Simulation summary

Compound  Space group  System  Method  Remark  Result
ordered Hf0.5Zr0.5O2  Pc  Fe diffusing interstitially, an ordered alloy, path: the lowest for long-range travel along one line, charge 0  r2SCAN meta-GGA  a rival form or path lies close; the supercell may bias an open shell's anisotropy; not checked against measurements  strain derivative of the migration barrier for biaxial strain in the (001) plane (tensile positive) -87 meV/%; strain coefficient of the migration energy under uniaxial tension along [100] -55 meV/%
beta-Si3N4  P63/m  interstitial Si, charge -1, spin 1/2, about Cs symmetry, nucleus: N with 3 Si at 1.70 to 1.83 Å, 2.85 Å from the atom with the most spin, mean of 2 alike  HSE06 hybrid DFT  -  ¹⁴N Fermi contact hyperfine constant 6.08 MHz; ¹⁴N dipolar HFCC A_dip (A∥ = A_iso + 2A_dip) 2.23 MHz; e²Qq/h (¹⁴N) -2.16 MHz; η_Q 0.11; local spin population from Voronoi analysis 0.047 electrons; local s-channel spin population (PAW-sphere projection) 0.002 electrons
ZnS  F-43m  slip by 1/2[1-10] on the (111) plane, shuffle plane, 2% in-plane biaxial tension  r2SCAN meta-GGA  -  magnitude of the slip vector 3.888 angstrom
single Sb-for-Ir substitution 3.5 Å under the terminating Si plane of IrSi(011)  -  axes chosen so that b < a < c  BEEF-vdW on rescaled rev-vdW-DF2 geometries  the same calculation in rev-vdW-DF2 missed its lab check on pure metals; a whole plane shifted sideways, so it may depend on the slab's size; metastable, as a structure with a displaced host atom lies lower  energy change on replacing one iridium atom with antimony drawn from gaseous SbH3 less 3/2 H2, the removed atom going to solid iridium 1.54 eV